Computed values

Y5Te7 in C2/m was studied in Meep, on r2SCAN+rVV10, where its contrast of the reticle's dense line/space pattern equals 95.1 % and its mask-induced best-focus difference between two pitches equals 7.1 nm. The (10-12) surface of CaAuP in P63/mmc was studied in DFT (r2SCAN), where its surface energy equals 0.79 J m-2.